orthorhombic aluminum tungstate by PBEsol, Reuss's bound at 300 K, on the crystal relaxed again in that -> K_0 56 GPa